reaction Rh(Me-amd)(CO)2* → Rh(Me-amd)(CO)* + CO* on Si-terminated MnP-type RhSi(011) (axes b < a < c), Me-amd: N,N'-dimethylacetamidinate by harmonic transition-state theory on r2SCAN+rVV10//rev-vdW-DF2 (remark: the same calculation in rev-vdW-DF2 missed its lab check on barriers; the saddle has no imaginary mode on a rigid slab) → log10 of the forward rate constant in s⁻¹ (200 °C) 3.6, log10 of the forward rate constant in s⁻¹ (300 °C) 5.2, log10 of the forward rate constant in s⁻¹ (400 °C) 6.4, log10 of the backward rate constant in s⁻¹ (300 °C, per site at unit coverages) 4.0, log10 of the reaction probability per collision from the gas (300 °C) 0.0
reaction Rh(cod)(Cp)* → Rh(cod)* + (Cp)* on Rh(111) precovered with 5.1 H per nm², 1.57 nm² cell, cod: 1,5-cyclooctadiene by harmonic transition-state theory on optB88-vdW//rev-vdW-DF2 (remark: the same calculation in rev-vdW-DF2 missed its lab check on clean surfaces' barriers; the path may rise further; only an estimate, as no saddle converged; may be too fast, as any rise to the separated fragments isn't counted) → log10 of the forward rate constant in s⁻¹ (200 °C) 8.0, log10 of the forward rate constant in s⁻¹ (300 °C) 8.8, log10 of the forward rate constant in s⁻¹ (400 °C) 9.3